First-principles data

orthorhombic TiNb3CrN5 in Imm2 by WC → density of states within about 0.2 eV of the Fermi level 0.542 states/eV per atom, spin polarisation near the Fermi level 20.92 %, largest spin moment on one atom 2.563 μB
Fe3GaAl2 in P4/mmm by hybrid DFT (HSE06) (remark: doubtful) → magnetic moment 0.9 μB per atom
monoclinic PtCu in C2, -3.6% biaxial strain in the (100) plane, other dimensions held by DFT-PBEsol → calculated band gap 0.0 eV
tetragonal Mn2Ir4InAl in P4/mmm by DFT (r2SCAN) → elastic constant C13 186.2 GPa, elastic constant C33 293.0 GPa, elastic constant C44 140.6 GPa, largest spin moment on one atom 4.032 μB, orbital moment of the most magnetic element 0.078 μB, Poisson's ratio (Hill average) 0.306
orthorhombic Ti3Ni4Ge2Si2 in Immm by WC → density of states within about 0.4 eV of the Fermi level 0.564 states/eV per atom
hexagonal AsSeF in P6_3mc by DFT (r2SCAN) → formation energy -0.9 eV per atom
Fe3Co2 in P-3m1, -1.5% biaxial strain in the (0001) plane by BEEF-vdW → magnetic moment 2.3 μB per atom
monoclinic MnPd2 in C2/m by DFT-PBEsol → magnetic moment 0.0 μB per atom
tetragonal MnPd2Ni in P4/mmm by r2SCAN+rVV10 (remark: not the ground state) → density of states within about 0.2 eV of the Fermi level 0.834 states/eV per atom, mean Fermi velocity 3.046 10⁵ m/s, spin polarisation near the Fermi level -70.74 %, largest spin moment on one atom 4.201 μB, orbital moment of the most magnetic element 0.011 μB
tetragonal CdHg2ZnTe4 in I-4, +1.6% biaxial strain in the (001) plane by WC (remark: doubtful: the gap is so narrow that the bands may be crossed or inverted) → calculated band gap 0.1 eV
monoclinic C6N6O3 in P2_1/c, at 6 GPa by r2SCAN+D3(BJ) → longest distance from N to its first shell of neighbours 1.370 Å, change in volume -20.54 %
orthorhombic VSnS3Se in Ima2 by DFT-PBEsol (remark: without LO-TO splitting) → highest zone-center phonon 352 cm⁻¹
triclinic C14H8Fe2N6O4S4 in P-1 by DFT (LDA) → magnetic moment 0.1 μB per atom
hexagonal WMo2Te6 in P-6m2 by hybrid DFT (HSE06) (remark: doubtful: it includes the strain energy of another functional's geometry) → formation energy -0.3 eV per atom
rhombohedral CdHg3S3Te in R3m by DFT (LDA) → shear modulus (Hill average) 12.98 GPa, Young's modulus (Hill average) 36.37 GPa, elastic constant C11 80.70 GPa, elastic constant C12 51.88 GPa, elastic constant C13 48.76 GPa, elastic constant C33 87.92 GPa
tetragonal CuAlSiTe4 in I-4 by MACE-MPA-0 (machine-learned potential) → lowest optical phonon at the zone centre (negative if imaginary) 59.16 cm⁻¹